First-principles data

We ran BEEF-vdW on gamma-CuTi-type AgTi (+0.8% strain applied along the [110] axis) and found that its density of states within about 0.2 eV of the Fermi level is 0.548 states/eV per atom, its mean Fermi velocity is 3.554 10⁵ m/s, its energy relative to the unstrained cell is 0.074 meV/atom and its uniaxial stress, positive in tension is 0.381 GPa.

When Mo2O3 [R-3c, no. 167] (+0.5% strain applied along the [11-20] axis) is calculated with DFT-r2SCAN, the density of states within about 0.2 eV of the Fermi level is 0.141 states/eV per atom.

When Nb2TaN [Cmmm, no. 65] is calculated with AM05, the density of states within about 0.2 eV of the Fermi level is 0.646 states/eV per atom and the mean Fermi velocity is 3.827 10⁵ m/s.

When Mg5PdAl [P4/mmm] is calculated with BLYP, the density of states within about 0.2 eV of the Fermi level is 0.345 states/eV per atom.

When HfTi4C4 [I4/m, no. 87] is calculated with OFR2, the density of states within about 0.2 eV of the Fermi level is 0.278 states/eV per atom.

We ran OFR2 on Zn2SnCdTe4 [C2/m, no. 12] and found that its density of states within about 0.2 eV of the Fermi level is 0.160 states/eV per atom.

We ran WC on B19 VPt [Pmma] and found that its density of states within about 0.2 eV of the Fermi level is 0.990 states/eV per atom and its mean Fermi velocity is 3.131 10⁵ m/s.

When Si2Al [P4/mmm, no. 123] (same cell size and shape as Ga2Al) is calculated with DFT-PBEsol, the density of states within about 0.2 eV of the Fermi level is 0.497 states/eV per atom, the Drude plasma energy (mean over directions) is 11.56 eV, the Drude plasma energy (in the basal plane) is 11.45 eV, the Drude plasma energy (along c) is 11.78 eV, the resistivity times mean free path, ρλ (mean over directions) is 5.077 10⁻¹⁶ Ω m² and the resistivity times mean free path, ρλ (in the basal plane) is 5.291 10⁻¹⁶ Ω m².

We ran WC on ZrSi2 [P6422] (on the lattice of TaSi2) and found that its density of states within about 0.2 eV of the Fermi level is 0.433 states/eV per atom.

When Y4C2SSe [P-6m2, no. 187] is calculated with DFT (LDA), the density of states within about 0.2 eV of the Fermi level is 0.070 states/eV per atom.

We ran DFT (LDA) on VTe2 [P-3m1] and found that its density of states within about 0.2 eV of the Fermi level is 0.844 states/eV per atom, its mean Fermi velocity is 3.044 10⁵ m/s, its largest spin moment on one atom is 0.000 μB and its spin polarisation near the Fermi level is -0.13 %.

When AuRuO3 [Pmmm, no. 47] is calculated with DFT (LDA), the density of states within about 0.2 eV of the Fermi level is 0.421 states/eV per atom.